Calculated properties

According to r²SCAN + spin-orbit coupling + Boltzmann transport with a constant relaxation time, AlZr2 (I4/mcm) (geometry optimized at the r²SCAN level) (remark: the same calculation in r2SCAN missed its lab check on Hall coefficients for a constant mean free path) has a normal Hall coefficient at 295 K (low field along a, negative for n-type conduction) of 1.17 ×10⁻¹⁰ m³/C, an initial slope dρ_H/dB of the ordinary Hall resistivity at 295 K for B ∥ c (negative if electron-like) of 3.59 ×10⁻¹⁰ m³/C and a direction-averaged ordinary low-field Hall coefficient RH at 295 K (negative for electrons) of 1.98 ×10⁻¹⁰ m³/C.

According to LAK + Boltzmann transport with a constant mean free path, NiCaN (P42/mmc) (geometry optimized at the r²SCAN level) (remark: the same calculation in r2SCAN missed its lab check; a component's sign depends on the scattering that is assumed; so anisotropic that a polycrystal's value can lie far from the mean; numerically unsure, as it hardly conducts in one direction) has a normal Hall coefficient at 295 K (low field along a, negative for n-type conduction) of 3.05 ×10⁻¹⁰ m³/C, an initial slope dρ_H/dB of the ordinary Hall resistivity at 295 K for B ∥ c (negative if electron-like) of -0.070 ×10⁻¹⁰ m³/C and a direction-averaged ordinary low-field Hall coefficient RH at 295 K (negative for electrons) of 2.01 ×10⁻¹⁰ m³/C.

According to LAK + Boltzmann transport with a constant relaxation time, CdCoLa4 (F-43m) (geometry optimized at the r²SCAN level) (remark: the same calculation in r2SCAN missed its lab check on Hall coefficients for a constant mean free path) has a 295 K ordinary Hall coeff. (low field, − for electrons, + for holes) of -23.9 ×10⁻¹⁰ m³/C.

According to LAK + Boltzmann transport with a constant mean free path, β-NiZrH (Cmcm) (structure optimized with r2SCAN, axes chosen so that b > c > a) (remark: the same calculation in r2SCAN missed its lab check; so anisotropic that a polycrystal's value can lie far from the mean) has a normal Hall coefficient at 295 K (low field along a, negative for n-type conduction) of -0.342 ×10⁻¹⁰ m³/C, an ordinary low-field Hall coefficient RH for B ∥ b at 295 K (negative for electrons) of 0.355 ×10⁻¹⁰ m³/C, an initial slope dρ_H/dB of the ordinary Hall resistivity at 295 K for B ∥ c (negative if electron-like) of 1.56 ×10⁻¹⁰ m³/C and a direction-averaged ordinary low-field Hall coefficient RH at 295 K (negative for electrons) of 0.526 ×10⁻¹⁰ m³/C.